DFT results

One impact of a neutral 25 eV H atom on initially bare Si(100), with buckled dimers (p(2×2)), after adding 10.2 Cl per nm² (incident along the normal, aimed at a point 0.1 Å from the highest Si atom, on a line that passes 1.85 Å from Cl 1.0 Å above the top and 0.10 Å from Si at the top, slab at 0 K) was studied in r²SCAN molecular dynamics (remark: not checked against measurements; the pseudopotentials make the closest collision's repulsion too low; one trajectory, not a mean), where its number of the slab's bonds left broken equals 0.00.